Computed values

hybrid DFT (HSE06) predicts that MoZr2HfN4 (P-6m2) has a volume of 11.2 Å³/atom.
DFT (r2SCAN) predicts that Al2Co3Hf (P4/mmm) has a density of 8.977 g/cm³, a mean distance to the nearest neighbour of 2.506 Å, a lattice constant a of 2.858 Å, a lattice constant c of 9.265 Å and a mean distance from the Hf site to its 14 nearest neighbours of 2.817 Å.
PET-OMAD-S (machine-learned potential) gives CuIrCa (Imma) a lowest optical phonon at the zone centre (negative if imaginary) of 95.12 cm⁻¹.
DFT (r2SCAN) predicts that AuSr2Sb (Fm-3m) has a lattice constant a of 7.888 Å, a density of 6.684 g/cm³, a mean distance to the nearest neighbour of 3.416 Å and a shortest distance from Au to another atom of 3.416 Å.